DFT results

PBE+D3(BJ) gives monoclinic ZrVSe2Te2 (Pm) a mean spacing of neighbouring layers of 6.249 angstrom.
DFT-PBE gives NaLi3F4 (Pm-3m) a static dielectric constant κ of 52.9.
hybrid DFT (HSE06) gives rhombohedral LiSbSn2O6 (R3) a computed largest energy gap near the Fermi level of 2.343 eV and a computed HOMO-LUMO energy gap ΔE_HL of 2.343 eV.
DFT (r2SCAN) gives a (110)-oriented zinc-blende boron monophosphide surface (F-43m) (11.2 Å film) an electron affinity (EA) of 5.27 eV.
rVV10 predicts that a neutral Te-on-Ge antisite defect (site 3 of 4) in monoclinic ordered Sn0.2Ge0.8Se0.2Te0.8 (Cm) (30-atom cell, from the pure elements) (remark: doubtful) has a formation enthalpy of 1.28 eV.
DFT (r2SCAN) predicts that a (11-20)-oriented w-boron nitride surface (5.1 Å film) has a VBM depth below vacuum of 6.83 eV.
DFT-PBEsol gives Ge incorporated on the Ga sublattice in trigonal GaAlNP (P3m1) (1 in 9) a lattice parameter a of 3.525 angstrom, a lattice constant c of 5.785 angstrom, an avg. dopant–NN distance (4 neighbors) of 2.104 angstrom and a change in average atomic volume of 0.889 %.
HSEsol gives a two-dimensional crystal of ordered GaSe0.5S0.5 a computed E_gap of 2.90 eV.
DFT-PBEsol gives the (100) surface of güggenite (MgCu2O3) (6.0 Å film) an E_vac − E_F of 4.48 eV.
DFT-PBEsol gives a thin (10-10)-oriented layer of cadmium(II) selenide (about 11 Å thick, with Te for the outermost Se) a computed minimum vertical band gap of 0.716 eV.
DFT-PBE predicts that Mg6GaAl3O12 (Cm) has a theoretical density of 3.364 g/cm³, a mean nearest-neighbor separation of 1.943 angstrom, a lattice parameter a of 27.37 angstrom, a unit-cell parameter b of 3.193 angstrom, a lattice constant c of 5.532 angstrom and a β angle of the conventional unit cell of 93.86 °.
PET-OMAD-S (machine-learned potential) gives monoclinic Al5InP3As3 (Pm) a bulk elastic modulus of 72 GPa.
DFT (r2SCAN) gives a (11-20)-oriented rhombohedral NaMoO2 surface (R-3m) (5.6 Å film) a VBM depth below vacuum of 2.05 eV.
DFT-PBE gives a (311)-oriented elemental rhodium surface (8.0 Å film) an E_vac − E_F of 4.60 eV. Experiment gives Rh (Fm-3m) a work function of 4.98 eV (thermionic emission).
DFT-PBEsol gives the (110) surface of TiNiSi (F-43m) (9.8 Å film) an electron affinity (EA) of 4.15 eV.
DFT-PBEsol predicts that Ti substituting for Sc (site 2 of 2) in YSc2InN4 (I-4m2) (25% Ti) (remark: doubtful) has a total spin magnetic moment of the cell of 0.152 μ_B and a largest local magnetic moment (spin contribution) of 0.053 μ_B.
RPBE+D3 predicts that a sheet of Sb2Te3 (R-3m) (3 layers) has a VBM depth below vacuum of 4.46 eV.
DFT-PBEsol gives monoclinic ordered Ge0.5Si0.5O2 (P21/c) (remark: doubtful: it includes the strain energy of another functional's geometry) an E_f of -2.22 eV atom⁻¹.
DFT-PBEsol predicts that a (010)-oriented monoclinic Li3AlGa2S3Se3 surface (Cm) (11.0 Å film) has an electron affinity (EA) of 3.78 eV.
MACE-MPA-0 (machine-learned potential) predicts that W incorporated on the Mo sublattice in hexagonal MoNbTe4 (P-6m2) (1 in 4) (remark: doubtful: it includes the strain energy of another functional's geometry) has a substitution energy E_sub of 0.68 eV.
DFT (r2SCAN) gives monoclinic ordered BiSbSe0.5S0.5Te2 (Cm) a volume of 32.7 Å³/atom.
DFT (r2SCAN) predicts that a (11-20)-oriented hexagonal CoAgCu2 surface (P-6m2) (3.9 Å film) has an E_vac − E_F of 4.34 eV.
DFT (LDA) gives a sheet of CdI2-type MgI2 (P-3m1) (2 layers) a computed minimum vertical band gap of 3.701 eV.
PET-MAD-S 1.6 (machine-learned potential) gives monoclinic Ta3B2Al (C2/m) a volume of 14.0 Å³/atom.